First-principles data

When a neutral phosphorus monovacancy (VP) in SrMoNiP2 (strontium molybdenum nickel phosphide) [I-4m2] (25-atom cell, μ_i = μ_i(pure element)) is calculated with TM (remark: doubtful: it includes the strain energy of another functional's geometry), the defect formation energy is 3.87 eV.
When Sr4Ba4SiGe3 [P-43m] is calculated with PBEsol+D3(BJ) (remark: doubtful: the gap is so narrow that the bands may be inverted), the m_e* is 0.16 m_0.
We ran PET-OMat-S (machine-learned potential) on Hg2Cd3Zn5Se2Te8 [Pm] and found that its isotropic aggregate V_S is 1.705 km s⁻¹ and its Θ_D (elastic) is 179.4 K.
When As substituting for V in A15 V3Pd [Pm-3n] (1 in 24) is calculated with DFT (PBEsol), the energy of substitution is -0.42 eV.
When a neutral Cd-on-Te antisite (next to 1 Cd and 3 Mg) in Mg2Cd3Se3Te2 [Cm] (30-atom cell, from the pure elements) is calculated with r²SCAN+D3(BJ) (remark: doubtful: it includes the strain energy of another functional's geometry), the defect formation energy is 4.30 eV.
When a (1 0 0)-oriented surface of Pd3Au intermetallic [I4/mmm] (3.9 Å thin film) is calculated with DFT (r2SCAN), the electron work function is 5.18 eV.
When the (110) surface of Sc2PdAu [P4/mmm] (7.0 Å film) is calculated with r²SCAN+SOC, the density of states within about 0.2 eV of the Fermi energy is 0.685 states/eV per atom.
When hydrogen on the oxygen site (HO) (site 2 of 4) in TiYSi2O7 [C2] (x_H = 4.76%) is calculated with HLE16 (remark: doubtful), the total magnetic moment per cell is 0.421 Bohr magnetons and the largest on-site spin moment is 1.588 Bohr magnetons.
We ran DFT (r2SCAN) on a (100) film of YZnGa3 intermetallic (t ≈ 8 Å, outermost Ga atoms replaced with Sn) and found that its electron work function is 3.98 eV.
We ran DFT (r2SCAN) on S substituting for N (site 3 of 3) in Ti4VC2N3 [R3m] (1 in 12) and found that its density of states within about 0.4 eV of the Fermi energy is 0.377 states/eV per atom.
We ran DFT (r2SCAN) on the (001) surface of pyrite PdN2 [Pa-3] (12.1 Å film) and found that its electron work function is 4.13 eV.
We ran EAM (force field) on Ni7Cu2 intermetallic [P-31m] and found that its C44 is 65.24 GPa, its Poisson's ratio (Voigt–Reuss–Hill average) is 0.314, its longitudinal sound speed in the polycrystalline material is 5.610 km s⁻¹, its isotropic aggregate V_S is 2.924 km s⁻¹ and its Θ_D (elastic) is 435.2 K.
We ran DFT (r2SCAN) on tin on the silicon site (SnSi) in Ca2Pd6Si (calcium palladium silicide) [R-3m] (substitution level 1/4) and found that its cell parameter a is 5.783 Å, its lattice parameter c is 16.71 Å, its average nearest-neighbor distance at the 6-coordinate dopant site is 2.549 Å and its ΔV/V (per-atom volumes) is 2.598 %.
When Mo2CeCSi2 [P4/mmm] is calculated with DFT (PBEsol), the density of states within about 0.4 eV of the Fermi energy is 1.264 states/eV per atom.
We ran hybrid DFT (HSE06) on a (1 1 0)-oriented surface of YSc4 intermetallic [I4/mmm] (7.0 Å thin film) and found that its electron work function is 2.76 eV.
We ran DFT (PBEsol) on the (010) surface of CsCo3O6 [C2/m] (8.4 Å film) and found that its conduction band minimum below the vacuum level is 5.20 eV.